cubic AlP(110) on cubic Ge(110) was studied in r2SCAN+rVV10 with HSE06 band edges (remark: this method missed its lab check), where its CBO (AlP − Ge) equals -0.37 eV.